Calculated properties

| Formula | Symmetry | Method | Result |
|---|---|---|---|
| YTiSb | P4/nmm | DFT-r2SCAN | modulus of rigidity (G) 51.0 GPa; Young's modulus (Y) 128 GPa; Poisson's ratio 0.26; density 6.11 g/cm^3; bulk modulus of elasticity 88.0 GPa; universal anisotropy index A^U 0.93 |
| monoclinic Pd₃Cu₂Au₄ | C2/m | DFT-r2SCAN | stiffness matrix element C46 0.5 GPa |
| monoclinic K₂Cu₂USe₄ | C2/m | r2SCAN+rVV10 shifted to the HSE06 gap | refractive index in the long-wavelength limit 2.51; optical permittivity ε_opt 6.29; RI at 589 nm 2.97; Δn (long-wavelength limit) 0.317; optical birefringence at 589 nm 0.805; direct optical absorption onset E_onset at 1 μm⁻¹ 1.98 eV |
| monoclinic Ba₂AlTe₄ | P2₁/m | r2SCAN+rVV10 | distance between the nearest aluminum and tellurium atoms 2.57 Å; distance between the nearest barium and tellurium atoms 3.47 Å |
| TaRh2Cu | Fm-3m | DFT-r2SCAN | optical reflectivity R at 450 nm 56 %; optical reflectivity R at 550 nm 48 %; optical reflectivity R at 633 nm 40 %; optical reflectivity R at 650 nm 44 % |
| tetragonal CaAuF₄ | I4/mcm | DFT-r2SCAN | DOS effective mass m_d* of the conduction band 31 mₑ; effective DOS N_c (T = 300 K) 4.4e+21 per cm³; energy offset of the next same-spin conduction band 0.00 eV; hole DOS effective mass 27 mₑ; effective DOS N_v (T = 300 K) 3.5e+21 per cm³; E(VB) − E(VB−1) in the spin channel of the valence-band maximum 0.00 eV |
| hexagonal Pt₂Zn₃In₂ | P6₃/mmc | DFT-r2SCAN | imaginary dielectric function ε_2 (interband only) at 3 eV 9.5; imaginary dielectric function ε_2 (interband only) at 5 eV 5.2 |
| orthorhombic Sr₄AlSi₃ | Pmm2 | DFT-r2SCAN | Al 3p orbital occupancy per atom 2.8; aluminum 3p band centre (filled states only, Fermi level at zero) -1.70 eV; Si 3p orbital occupancy per atom 3.6; silicon 3p band centre (filled states only, Fermi level at zero) -2.22 eV |
| cubic CoPtBe₂ | Fm-3m | DFT-r2SCAN | plasma energy ħω_p 5.78 eV; root mean square (RMS) electron velocity on the Fermi surface 7.60 ×10⁵ m/s; λ × ρ_0 11.6 ×10⁻¹⁶ Ω m² |
| monoclinic Mg₂CoSi₂ | C2/m | DFT-r2SCAN | enthalpy of formation -0.24 eV atom⁻¹ |
| monoclinic Mo₂Ni₃Pt₄ | C2/m | DFT-r2SCAN | enthalpy of formation -0.24 eV atom⁻¹ |
| monoclinic Ba₄Au | Cm | DFT-r2SCAN | mean atomic volume 50.6 Å³/atom |
| trigonal V₂Mn₄Ga₃ | P-3m1 | DFT-r2SCAN | resistivity–mean free path product along the worst axis 87.9 ×10⁻¹⁶ Ω m² |
| monoclinic Cs₂PbS₂ | P2₁/c | r2SCAN+rVV10 shifted to the HSE06 gap | theoretical absorption onset relative to the band gap 0.41 eV; direct optical absorption onset E_onset at 10 μm⁻¹ 3.29 eV; α_dir(589 nm) 0.00 per μm; maximum theoretical PV efficiency for a 0.5-micrometer-thick absorber (direct absorption only) 6.3 % |
| orthorhombic Sc₂NiAl | Pmm2 | DFT-r2SCAN | imaginary dielectric function ε_2 (interband only) at 3 eV 15; imaginary dielectric function ε_2 (interband only) at 5 eV 6.5 |
| tetragonal La₄GeSe₃ | I4/mmm | r2SCAN+rVV10 | orbital-resolved DOS at E_F for La 5d (eV⁻¹ per La atom) 0.55; orbital-resolved DOS at E_F for La 4f (eV⁻¹ per La atom) 0.11; orbital-resolved DOS at E_F for Ge 4s (eV⁻¹ per Ge atom) 0.003; orbital-resolved DOS at E_F for Ge 4p (eV⁻¹ per Ge atom) 0.20; orbital-resolved DOS at E_F for Se 4p (eV⁻¹ per Se atom) 0.047 |
| orthorhombic NdNiIn₄ | Cmcm | DFT-r2SCAN | plasma energy ħω_p 4.12 eV; root mean square (RMS) electron velocity on the Fermi surface 6.30 ×10⁵ m/s; λ × ρ_0 19.9 ×10⁻¹⁶ Ω m²; minimum plasma frequency 3.13 eV; Drude plasma energy (maximum over directions) 4.79 eV; resistivity–mean free path product along the best axis 15.4 ×10⁻¹⁶ Ω m² |
| hexagonal BaSnSb | P-6m2 | r2SCAN+rVV10 | enthalpy of formation -0.73 eV atom⁻¹ |
| Tl3InO6 | R-3 | DFT-r2SCAN | mean net atomic charge of Tl from Bader analysis 1.61 e; mean net atomic charge of In from Bader analysis 1.96 e; mean net atomic charge of O from Bader analysis -1.13 e |
| Ba2CaH6 | P-3m1 | DFT-r2SCAN | conduction-band effective mass parallel to the ab plane 0.46 mₑ; effective electron mass in the c direction 0.98 mₑ |
| monoclinic ordered Zr₀.₅Ti₀.₅RhSb | Pm | DFT-r2SCAN | mean atomic volume 19.9 Å³/atom |
| tetragonal Zr₂SiAs₃ | P-4m2 | DFT-r2SCAN | imaginary dielectric function ε_2 (interband only) at 0.5 eV 34; imaginary dielectric function ε_2 (interband only) at 0.75 eV 26; imaginary dielectric function ε_2 (interband only) at 1 eV 23; imaginary dielectric function ε_2 (interband only) at 1.25 eV 20; imaginary dielectric function ε_2 (interband only) at 1.5 eV 15; imaginary dielectric function ε_2 (interband only) at 2 eV 18 |
| tetragonal Cs₂TiBr₂F₄ | I4/mmm | r2SCAN+rVV10 | energy separation ΔE to the next valence band 0.00 eV |
| cubic FrBH₄ | F-43m | r2SCAN with spin–orbit coupling | VB spin splitting 110 meV; spin-splitting energy ΔE (CB) 2 meV; coefficient α of the linear-in-k spin splitting in the conduction band 0.12 eV Å |